r²SCAN+D4 gives Au<sub>2</sub>AlBSe<sub>4</sub> (I-4) a volume of 21.3 Å³ per atom.

DFT-PBEsol gives CsNaPdO<sub>2</sub> (C2/m) a volume of 18.8 Å³ per atom.

PET-MAD-S 1.6 (machine-learned potential) predicts that ordered Sn<sub>0.5</sub>Ge<sub>2.5</sub>Pb<sub>2</sub> (R3m) has a volume of 31.6 Å³ per atom.

DFT-PBEsol gives Mg4ZnS3Se2 (R3m) (-0.5% biaxial strain in the (0001) plane) a volume of 23.1 Å³ per atom.

DFT-r2SCAN predicts that SrAgLiSi2 (I-4m2) has a volume of 20.1 Å³ per atom.

DFT-HSE06 predicts that MnIr<sub>3</sub> (P4/mmm) (remark: not the ground state) has a volume of 14.0 Å³ per atom.

DFT-r2SCAN gives Sr4P3N (Cm) a volume of 31.3 Å³ per atom.

PET-OMat-S (machine-learned potential) predicts that CsLiO (P4/nmm) has a volume of 19.4 Å³ per atom.